Calculations on In2GaAlS6 (No. 187) with PBE+D4 yield a formation energy of -0.73 eV/atom.

Calculations on a 2D sheet of WSSe (+0.8% biaxial strain in its plane) with r2SCAN yield an energy relative to the unstrained cell of 1.976 meV/atom and a mean in-plane stress, positive in tension of 1.345 N/m.